formula; space group; case; functional; largest paramagnetic-state d-shell local moment at long times [Bohr magnetons]; maximum instantaneous local moment of a d shell [Bohr magnetons]
CrZr3Hf2N6; P-3m1, No. 164; Ti_Zr (site 2 of 2), substituted fraction x = 1/9; PBEsol+DMFT; 1.897; 2.413